InGa7Sb8 (Pmm2), Si substituting for Ga (site 1 of 5), 1 in 14 | BEEF-vdW | calculated gap between the highest occupied and lowest unoccupied levels: 0.000 eV
Pd4Au3Sn (I4/mmm), (100) surface, 6.3 Å film | r2SCAN+D3(BJ) | work function Φ: 4.94 eV
γ-TeO2 (P212121), P substituting for O (next to 1 Te), 6.25% P | HSE06 hybrid DFT (remark: doubtful) | calculated maximum gap around the Fermi energy: 1.660 eV [expt.: undoped TeO2 (amorphous): optical gap 3.44 eV]
Cu2Sn3, slab cut parallel to the (0001) plane, approx. thickness 13 Å, Al instead of the outermost Sn | DFT-LDA | work function Φ: 4.32 eV
BaHOBr (Pnma, No. 62) | SevenNet-l3i5 (machine-learned potential) | E_form: -2.04 eV atom⁻¹
SrRuP (P4/nmm), (100) surface, 10.0 Å film | r2SCAN+SOC | work function Φ: 3.32 eV
Mg2GaSbN4 (Pmn21, No. 31), In at the Mg position, on 1 of 8 sublattice sites | r2SCAN meta-GGA | unit-cell parameter a: 6.627 Å | lattice parameter b: 5.895 Å | lattice parameter c: 5.383 Å | average nearest-neighbor distance at the 4-coordinate dopant site: 2.157 Å | atomic volume change ΔΩ/Ω0: 2.403 %
TiMnFePt (F-43m, No. 216) | PBEsol+SOC | magnetic moment per atom: 1.23 Bohr magnetons per atom
Zn4STe3 (P3m1, No. 156) | r2SCAN meta-GGA | unit-cell parameter a: 4.199 Å | lattice parameter c: 13.76 Å
(100)-oriented Ba2In surface (Pnma, No. 62), 7.8 Å thin film | DFT (PBEsol) | γ_surf: 0.50 J m⁻²
(100)-oriented SrV3O8 surface (C2/m, No. 12), 4.3 Å thin film | DFT (PBEsol) | magnetic moment per atom: 0.08 Bohr magnetons per atom
(10-10)-oriented Ni2Cu3Al3 surface (P-62m, No. 189), 5.6 Å thin film | EAM (force field) | γ_surf: 1.43 J m⁻²
Lu2O3 (R-3c, No. 167), N at the O position, on 1 of 18 sublattice sites | HSE06 hybrid DFT | unit-cell parameter a: 5.665 Å | lattice parameter c: 14.95 Å | average nearest-neighbor distance at the 4-coordinate dopant site: 2.311 Å | atomic volume change ΔΩ/Ω0: 0.765 %
In3AlGaPAs4 (C2) | DFT (PBEsol) | energy of mixing ΔE_mix (reference states: In3Al2PAs4 and In3Ga2PAs4, both in space group Imm2): 1.015 meV per atom
(110)-oriented ZrTi2V2N5 surface (I4/mmm, No. 139), 8.5 Å thin film | r2SCAN+rVV10 | mean density of states in a window of roughly ±0.2 eV centred on EF: 0.534 states/eV per atom
Ni3Fe3Cu2 (Cmmm) | PET-OMat-S (machine-learned potential) | atomic volume: 11.4 A^3/atom
(11-20)-oriented CoNiCu2 surface (R3m, No. 160), 6.2 Å thin film | PET-OMat-S (machine-learned potential) | γ_surf: 2.06 J m⁻²
Sr2AsI (R-3m, No. 166), Ba at the Sr position, on 1 of 14 sublattice sites | r2SCAN meta-GGA | calculated maximum gap around the Fermi energy: 1.813 eV | calculated gap between the highest occupied and lowest unoccupied levels: 1.813 eV
Mg3ZnGe2O8 (R-3m) | DFT (PBEsol) | mass density: 4.811 g/cm³ | ⟨dNN⟩: 1.869 Å | unit-cell parameter a: 5.877 Å | lattice parameter c: 14.25 Å | avg. distance from Mg to its 6 NNs: 2.068 Å | avg. distance from Zn to its 6 NNs: 2.090 Å
La4CSe3 (P2/c, No. 13), neutral La vacancy (next to 2 C and 4 Se), simulation box of 32 atoms | r2SCAN meta-GGA | mean outward relaxation of the nearest neighbours around the defect: 0.101 Å | maximum host-atom displacement: 0.339 Å
BaMg2AgIn (I4mm, No. 107), neutral Mg vacancy, 45-atom simulation cell, with respect to the elemental phases | HSE06 hybrid DFT (remark: doubtful: it includes the strain energy of another functional's geometry) | ΔEf: 0.97 eV
BaNiGa2 (Cmcm, No. 63), Fe at the Ni position, on 1 of 8 sublattice sites | HSE12 (remark: doubtful) | total spin moment ms of the cell: 2.541 Bohr magnetons
TaTe5 (Cmcm), neutral Te vacancy (6-fold site), 36-atom cell | r2SCAN+D3(BJ) | mean density of states in a window of roughly ±0.4 eV centred on EF: 0.400 states/eV per atom
Ti2V4W3 (P-3m1, No. 164) | DFT (PBEsol) | mean density of states in a window of roughly ±0.2 eV centred on EF: 1.407 states/eV per atom | isotropic shear modulus μ (Hill approximation): 63.73 GPa | E_VRH: 174.0 GPa | C11: 299.7 GPa | C12: 172.6 GPa | C13: 178.7 GPa
Al7P2As3Sb2 (R3m, No. 160), neutral Al vacancy (site 4 of 7), simulation box of 56 atoms | r2SCAN+D3(BJ) (remark: doubtful: the moment doesn't fit the electron count, so bands are partly filled on this k-mesh) | calculated maximum gap around the Fermi energy: 0.498 eV | calculated gap between the highest occupied and lowest unoccupied levels: 0.000 eV
MgZrRhNi (F-43m, No. 216), neutral Rh on the Zr site, 32-atom simulation cell, with respect to the elemental phases | optB88-vdW (remark: doubtful: it includes the strain energy of another functional's geometry) | ΔEf: 1.37 eV
Cd2HgZnSe4 (P-4m2, No. 115), neutral Cd vacancy, simulation box of 32 atoms | HSE06 hybrid DFT (remark: doubtful: the run may have ended in a false, metastable or unconverged electronic or spin state) | calculated maximum gap around the Fermi energy: 1.143 eV
Pt3Au (Pmmm, No. 47), neutral Au on the Pt site (next to 2 Au and 10 Pt), platinum-rich, 32 atoms/cell | SevenNet-l3i5 (machine-learned potential) | ΔEf: -0.14 eV
(11-20)-oriented Zr3N2 surface (R3m, No. 160), 6.4 Å thin film | HISS | mean density of states in a window of roughly ±0.2 eV centred on EF: 0.598 states/eV per atom
(11-20)-oriented CoPt2Ni4 surface (R3m, No. 160), 3.9 Å thin film | DFT (PBEsol) | work function Φ: 4.93 eV
Co2Pt2Ni3 (R3m, No. 160) | r2SCAN+rVV10 | mean density of states in a window of roughly ±0.4 eV centred on EF: 1.006 states/eV per atom | DOS spin polarization near EF: -69.93 % | maximum spin magnetic moment on a single atom: 2.084 Bohr magnetons
Ag | WC (remark: doubtful) | mean density of states in a window of roughly ±0.4 eV centred on EF: 0.291 states/eV per atom